## bare Cu(100), ordered monolayer of the phosphonic acid C12H11O3P (R-PO(OH)2 → RPO3H* + ½ H2, R = biphenyl-4-yl), 5.26 molecules per nm², 2 per cell
BEEF-vdW on rev-vdW-DF2 geometries results
remark: not checked against measurements
work function of the uncoated surface: 4.74 eV